Simulation summary

formula	case	theory	remark	result
Si4O5N2 on (001)-oriented Si	Si dangling bond (backed by three Si, a centre of the Pb family) with added SH near the interface, 0.9 Å into the Si from interface 1	HSE06	one site in one model; the site was built around H, so may be tight; a lower structure may be missing; the passivant also bonds to other atoms; not checked against measurements	binding energy (positive if bound) relative to a free SH radical (charge +1 before and after) -0.25 eV
Si dangling bond (backed by three O) with added SH near the interface of SiO2 on Si0.5Ge0.5(001) strained to Si	3.2 Å into the amorphous SiO2 from interface 2	r2SCAN	one site in one model; the site was built around H, so may be tight; a lower structure may be missing; its depth differs with its charge; not checked against measurements	binding energy (positive if bound) relative to a free SH radical (charge 0 before and after) 4.06 eV; binding energy (positive if bound) relative to a free SH radical (Fermi level at the VBM of Si0.5Ge0.5) 4.06 eV; binding energy (positive if bound) relative to a free SH radical (Fermi level at mid-gap of Si0.5Ge0.5) 4.06 eV; binding energy (positive if bound) relative to a free SH radical (Fermi level at the CBM of Si0.5Ge0.5) 4.06 eV